r2SCAN gives fcc Ti a density of states within about 0.2 eV of the Fermi level of 1.555 states/eV per atom and a mean Fermi velocity of 3.498 10⁵ m/s.
rigid-ion Morse (force field) gives ordered SrZr0.5Ti0.5O3 (P4/mmm) (P = 5 GPa) (remark: without LO-TO splitting) a highest zone-center phonon of 1000 cm-1.
PET-OMAD-S (machine-learned potential) gives Pb6S3SeTe2 (C2/m) ((100) in-plane biaxial strain of -1%) a volume of 28.3 Å³/atom.
LAK predicts that ordered Ta0.25Nb0.75N (R-3m) (P = 1.5 GPa) has a theoretical band gap of 0.00 eV.
PBE predicts that Cd4SSeTe2 (R3m) has a volume of 31.9 Å³/atom.
PBEsol gives Pb2TiNbO6 (P4/mmm) a formation energy of -2.27 eV/atom.
HSE06 predicts that a free-standing 2D crystal of Sc2SeTe2 has an electron affinity of 4.31 eV.
PBE gives FeCoPdMn (Pmmm) a density of states within about 0.2 eV of the Fermi level of 0.869 states/eV per atom, a mean Fermi velocity of 3.147 10⁵ m/s, a spin polarisation near the Fermi level of -53.97 % and a largest spin moment on one atom of 3.378 μB.
PBE predicts that SrPbTiSnO6 (R3m) (-1.5% axial strain in the [0001] direction) (remark: doubtful) has a hole mass (harmonic mean over directions) of 1.376 m_e.
PBE+D3(BJ) gives NbReSe4 (P-6m2) a volume of 20.1 Å³/atom.
SevenNet-l3i5 (machine-learned potential) gives ordered Mg0.5Zn0.5O (P3m1) ((0001) in-plane biaxial strain of +0.5%) a volume of 12.4 Å³/atom.
PBE+D3(BJ) gives ordered Mg0.75Hg0.25O (Cmmm) (remark: without LO-TO splitting) a highest zone-center phonon of 567 cm-1.
PET-OMAD-S (machine-learned potential) predicts that Ge3C (P-4m2) has a shear modulus (Hill average) of 57.45 GPa, a Young's modulus (Hill average) of 145.4 GPa, an elastic constant C11 of 168.7 GPa, an elastic constant C12 of 61.90 GPa, an elastic constant C13 of 74.50 GPa and an elastic constant C33 of 170.9 GPa.
r2SCAN+D3(BJ) predicts that ordered MoReS0.5Se3.5 (P3m1) (P = 4 GPa) has a change in volume of -6.757 %.
r2SCAN+rVV10 gives NbCo2 (Fd-3m) (remark: doubtful: a missing or small moment may come from starting with too little spin, or none) a formation energy of -0.01 eV/atom. Experimentally, it has a formation enthalpy of -13.7 kcal/mol (298 K).
PBEsol predicts that ordered Ga0.5Al0.5P (P3m1) has a static dielectric constant of 11.6.
MACE-MPA-0 (machine-learned potential) predicts that ordered Sn0.25Ge0.5Si0.25O2 (C2/m) ((001) in-plane biaxial strain of +0.5%) has an energy relative to the unstrained cell of 0.588 meV/atom and a mean in-plane stress, positive in tension of 1.893 GPa.
PBE predicts that Ni7Al2Ga2 (P-6m2) has a volume of 12.5 Å³/atom.
PBEsol gives rutile SnO2 ((001) in-plane biaxial strain of +2%) a lowest optical phonon at the zone centre (negative if imaginary) of 120.5 cm⁻¹.
PBE gives ordered In0.5Ga0.5N (P3m1) ((11-20) in-plane biaxial strain of -3%) an energy relative to the unstrained cell of 21.40 meV/atom and a mean in-plane stress, positive in tension of -8.066 GPa.
PBEsol gives ScCu2 (I4/mmm) (P = 15 GPa) a lattice constant a of 3.135 Å, a lattice constant c of 8.019 Å, a density of 7.252 g/cm³, a mean distance to the nearest neighbour of 2.552 Å, a shortest distance from Sc to its first shell of neighbours of 2.608 Å and a longest distance from Sc to its first shell of neighbours of 2.622 Å.
PBE+D3(BJ) gives BiAsSTe2 (R3m) a bulk modulus of 41 GPa.
PBEsol predicts that KSn2AsBr2 (P-6m2) has an elastic constant C44 of 18.75 GPa, a Poisson's ratio (Hill average) of 0.318, a longitudinal speed of sound in a polycrystal of 3.196 km/s, a transverse speed of sound in a polycrystal of 1.652 km/s and an elastic Debye temperature of 177.5 K.
PBE+D3(BJ) predicts that zinc blende AlP ((001) in-plane biaxial strain of -1.6%) has an electron effective mass of 0.32 m_e.
GFN1-xTB (tight binding) gives a free-standing 2D crystal of ordered W0.5Mo0.5S2 (uniaxial ΔL/L_0 = +1% along the in-plane direction orthogonal to a shortest lattice vector) a theoretical band gap of 1.61 eV.
r2SCAN gives orthorhombic SrRuO3 ((100) in-plane biaxial strain of -2.4%) a density of states within about 0.4 eV of the Fermi level of 0.794 states/eV per atom, an energy relative to the unstrained cell of 10.24 meV/atom and a mean in-plane stress, positive in tension of -5.475 GPa.
PBE gives KLaHf2O6 (Fm-3m) (P = 12 GPa) a volume of 13.2 Å³/atom.
PET-OMAD-S (machine-learned potential) gives ordered LiTa0.5Nb0.5O3 (R3) (+2.4% [1-100] uniaxial strain, lateral dimensions fixed) an energy relative to the unstrained cell of 3.694 meV/atom and a uniaxial stress, positive in tension of 4.554 GPa.
PBEsol gives LiPd2Sn (Fm-3m) a theoretical band gap of 0.00 eV.
PBEsol gives ordered MgGe0.5Si0.5O3 (R3) (+2% (0001) biaxial strain, out-of-plane dimension fixed) a theoretical band gap of 4.14 eV.
r2SCAN+D3(BJ)-ATM predicts that K2Sb2Al2O7 (P-3m1) has a lowest optical phonon at the zone centre (negative if imaginary) of 49.00 cm⁻¹, a mean electronic relative permittivity of 3.042, a long-wavelength refractive index (mean over directions) of 1.744 and a birefringence (extraordinary less ordinary index) of -0.107.
PET-OMat-S (machine-learned potential) predicts that Ta4Co6RuCu (Cm) has a volume of 13.2 Å³/atom.